According to DFT (r2SCAN), Ta4Nb4Ru (I4/mmm) has a shear elastic modulus of 52 GPa and a Young modulus of 143 GPa.

At the hybrid DFT (HSE06) level, CaBiMg₂₈Cr₂O₃₂ (Cm) shows a theoretical energy band gap of 1.27 eV.